First-principles data

V5C2 (C2/c), (11-1) surface; r²SCAN; workfunction: 3.74 eV
NiAs-type SnCu; r2SCAN+rVV10; bulk modulus K: 95 GPa
rock salt magnesium monosulfide (Fm-3m); RPA on RPBE's orbitals, for r2SCAN's lowest face; surface formation energy calculated within the random-phase approximation (RPA): 0.57 J m⁻²
tetragonal ZrMgN2 (I4_1/amd); HSE; calculated Eg: 1.61 eV
tetragonal Fe2Ba2OS2F2 (I4/mmm); r2SCANh; E_form: -2.48 eV per atom
monoclinic BaBeAsO4F(010) (Cc), atoms: as cut; r2SCAN+rVV10; ionization potential (semilocal DFT): 7.71 eV; E_vac − E_CBM (semilocal DFT): 2.26 eV
orthorhombic TaMg2N3 (Cmc2_1); r2SCAN, with faces that a learned potential relaxed and DFT didn't; nanoparticle formation energy ΔEf at a size of 5 nm, using slab models relaxed only with a machine-learned interatomic potential: -1.065 eV per atom
monoclinic MoW12Sc11O48 (P2/m); r2SCANh; atomic volume: 11.6 Å3/atom
monoclinic ordered Bi2Te2.5Se0.5 (Cm); r2SCAN+rVV10; bulk modulus K: 30 GPa
monoclinic ZnCa2Ge2 (C2/m); r²SCAN; lowest antisite pair formation energy: 0.65 eV
tetragonal ordered CuIn0.5Al0.5Se2 (I-4); r²SCAN; atomic volume: 23.1 Å3/atom
hollandite-type Ti3AlKO8 (Cm); HSE; calculated Eg: 4.27 eV
orthorhombic InCdON(010) (Pca2_1); r²SCAN; E_vac − E_VBM: 5.22 eV
tetragonal SnTi3O8 (P-42_1m); HSE; calculated Eg (direct): 3.60 eV; bandgap calculated with spin–orbit coupling (SOC): 3.57 eV
tetragonal Ga2Fe3Mn3 (P-4m2), elements: metals; r²SCAN; lowest antisite pair formation energy: 0.15 eV
Mg2PtCu3 (R-3m), (02-21) surface; r²SCAN; workfunction: 4.14 eV
monoclinic La3N2 (C2/m); r2SCAN+rVV10; atomic volume: 22.3 Å3/atom
trigonal LaGeSbO6 (P312); r2SCAN+rVV10; magnetization M: 0.00 μB per atom
KZnAs (P63/mmc), (11-24) surface; r²SCAN; E_vac − E_VBM: 3.78 eV
tetragonal Ru2CaB2 (I4/mmm), H_i center; r²SCAN; binding energy of an extra hydrogen atom to the host lattice: 0.11 eV; effective volume of one added hydrogen atom: -1.2 Å³; change in the cell's net magnetic moment due to a single hydrogen interstitial: 0.00 μB
Th2Zn17-type Sm2Fe15Al2 (R-3m); r²SCAN (remark: 4f moments left out); magnetization M: 1.94 μB per atom
Ni2InGe (P21/m), (101) surface, no spin; r²SCAN; surface energy: 1.20 J m⁻²
monoclinic Lu12Y11AgO48 (Cm); HSEsol; density: 7.49 g/cm3; ΔE vs. competing phases: 42 meV per atom
orthorhombic ZnCa2SeS2 (Cmc2_1); HSE; E_form: -1.67 eV per atom